Calculated properties

β-Si3N4(0001) with 6.0 OH and 6.0 NH per nm², Cl atom (bonded to Ta; accepting 2 H bonds from O; one of 5 alike) of intact adsorbed TaCl5, coverage 0.67 per nm² by r2SCAN+rVV10 (remark: the surface is metastable, as it has a lower form; a bond of the surface opens) => Cl–Ta bond length 2.50 angstrom, shortest accepted hydrogen-bond distance r(H···A) with O as donor 2.06 angstrom, height relative to the topmost heavy atom of the surface before adsorption 1.8 angstrom
bare anatase TiO2(101), Cl atom (bonded to Ta; 4.2 Å above the adsorbate-free surface's top heavy atom) of intact adsorbed TaCl5, coverage 0.86 per nm² by r2SCAN+rVV10 => Cl–Ta bond length 2.30 angstrom